Calculated properties

When the reaction MoO2Br2 → MoO2Br* + Br* on bare cubic TaN(100), distorted (1.54 nm² cell, gas at 10 Pa) is calculated with transition-state theory on optB88-vdW//r2SCAN+rVV10 (remark: r2SCAN+rVV10 missed its lab check on sticking probabilities; a structure isn't fully relaxed; its electronic state is in doubt; other bonds change too; the ideal slab's distortion is peculiar to this cell), the Arrhenius activation energy of the reaction from the adsorbed state (250 °C) is 0.38 eV, the log10 of the rate constant of the reaction from the adsorbed state in s⁻¹ (250 °C) is 9.1, the log10 of the reverse rate constant in s⁻¹ (250 °C) is 11.3 and the log10 of the forward rate per site in s⁻¹, ignoring the reverse reaction (250 °C) is 4.1. When octylphosphonic acid adsorbed on OH-terminated amorphous HfO2 (6.7 OH nm⁻²) (2.39 nm² supercell) is calculated with transition-state theory on rev-vdW-DF2//r2SCAN+rVV10 (remark: not checked against measurements; one patch of a glass that a learned potential made), the Arrhenius activation energy of molecular desorption (250 °C) is 2.03 eV, the log10 of the rate constant of molecular desorption in s⁻¹ (150 °C) is -2.0, the log10 of the rate constant of molecular desorption in s⁻¹ (250 °C) is 2.7, the log10 of the rate constant of molecular desorption in s⁻¹ (350 °C) is 5.8 and the log10 of the rate constant of molecular desorption in s⁻¹ (450 °C) is 8.0. We ran rev-vdW-DF2//r2SCAN+rVV10 on the reaction MoOCl4 → MoOCl3* + Cl* (opening one of the surface's Si-O bonds) on amorphous SiO2 bearing 4.1 fluorine atoms per square nanometer (1.45 nm² supercell) (remark: r2SCAN+rVV10 missed its lab check on barriers; a higher saddle may lie on the way; one patch of a glass that a learned potential made; the slab has a lower form) and found that its activation barrier (from the adsorbed state) is 1.19 eV and its transition-state energy (relative to the separated reactants) is 0.64 eV. When (1-ethyl-1,4-cyclohexadiene)(ethylbenzene)ruthenium adsorbed on amorphous Al2O3 bearing 7.2 fluorine atoms per square nanometer (supercell area 1.11 nm², p_gas = 10 Pa) is calculated with transition-state theory on HSE06-D3(BJ)//r2SCAN+rVV10 (remark: not checked against measurements; one patch of a glass that a learned potential made; the slab has a lower form), the log10 of the equilibrium fractional coverage by the intact molecule, ignoring reactions (250 °C) is -0.9. When the reaction Ru(EtCp)2 → Ru(EtCp)* + EtCp* (Ru(EtCp)2 = bis(ethylcyclopentadienyl)ruthenium) at a full inhibitor layer of p-toluidine (bound by toluidine → C7H8N* + ½ H2; 4.0 per nm²) on bare Cu(111) slab (1.48 nm² supercell) is calculated with rev-vdW-DF2//r2SCAN+rVV10 (remark: not checked against measurements; a surface atom is drawn up, over an unknown barrier; from a constrained structure, not a true saddle; the inhibitors move aside, over an unknown barrier), the transition-state energy (relative to the separated reactants) is 3.51 eV and the activation barrier (from the adsorbed state) is 4.07 eV. We ran transition-state theory on r2SCAN+rVV10 on Si(NCO)4 adsorbed on bare Ru(0001) slab (1.01 nm² supercell) and found that its Arrhenius activation energy of molecular desorption (250 °C) is 2.89 eV, its log10 of the prefactor of molecular desorption in s⁻¹ (250 °C) is 23.0, its log10 of the rate constant of molecular desorption in s⁻¹ (150 °C) is -11.5, its log10 of the rate constant of molecular desorption in s⁻¹ (250 °C) is -4.9, its log10 of the rate constant of molecular desorption in s⁻¹ (350 °C) is -0.5 and its log10 of the rate constant of molecular desorption in s⁻¹ (450 °C) is 2.7. We ran rev-vdW-DF2//r2SCAN+rVV10 on the reaction [C7H5O2]* + HfCl4 → Cl* + [C7H5O2]HfCl3* at a full inhibitor layer of benzoic acid (bound by PhCOOH → C7H5O2* + ½ H2; 2.0 per nm²) on bare W(110) slab (1.48 nm² supercell) (remark: not checked against measurements) and found that its reaction energy (from the separated reactants to the adsorbed products) is -0.44 eV. When MoF6 adsorbed on Mo(110), with half a layer of O in threefold hollows (2×1) (1.12 nm² cell) is calculated with r2SCAN+rVV10 (remark: includes a rearrangement of the surface), the shortest distance from the molecule's F to the surface's Mo is 2.12 Å, the elongation of the molecule's most stretched Mo-F bond on adsorption is 18 % and the net Bader charge of the adsorbed molecule is -1.28 e.